DFT results

ZnV2O6 in C2, +0.8% biaxial strain in the (001) plane by r²SCAN (remark: doubtful: this method may have relaxed the cell to another structure than the given one) => directional harmonic mean hole mass ⟨1/mh*⟩⁻¹ 2.238 m_e
BCu₂GaS₄ in I-4, tetragonal by GGA-PBEsol => directional harmonic mean hole mass ⟨1/mh*⟩⁻¹ 0.827 m_e
TlYS2 in R-3m by GGA-PBE => directional harmonic mean hole mass ⟨1/mh*⟩⁻¹ 0.347 m_e
CdMg₃S₃Se₃Zn₂ in P31m, trigonal, +2.4% axial strain in the [0001] direction by r²SCAN+D4 => directional harmonic mean hole mass ⟨1/mh*⟩⁻¹ 0.402 m_e, energy relative to the unstrained structure 3.174 meV atom⁻¹, uniaxial tensile stress (negative in compression) 1.844 GPa